DFT results

Q: What does PET-OMat-S (machine-learned potential) give for silicon at the arsenic position (Si<sub>As</sub>) (next to 4 In) in AlIn<sub>5</sub>P<sub>4</sub>As<sub>2</sub> in P3m1, #156 (1 of 8 replaced)?
A: The substitution energy is 1.36 eV.

Task: estimate the rVV10 result for P substituting for Se (next to 3 Mo) in TaMoS2Se2 in P3m1 (1 in 8).
Answer: substitution energy 1.13 eV

Task: estimate the PBEsol result for nickel at the palladium position (Ni<sub>Pd</sub>) in PdIrGe in P4/nmm, #129 (1 of 8 replaced).
Answer: substitution energy 0.69 eV

Q: What does PET-MAD-S 1.6 (machine-learned potential) give for nitrogen at the sulfur position (N<sub>S</sub>) in MoWO<sub>2</sub>S<sub>2</sub> in P-6m2, #187 (1 of 8 replaced) (remark: doubtful: it includes the strain energy of another functional's geometry)?
A: The substitution energy is 0.80 eV.